First-principles data

Crystal; Symmetry; Case; Method; Density of states within about 0.2 eV of the Fermi level [states/eV per atom]; Mean Fermi velocity [10⁵ m/s]
Ag1 W1; Pm-3m; under 8 GPa pressure; rev-vdW-DF2; 1.209; 3.954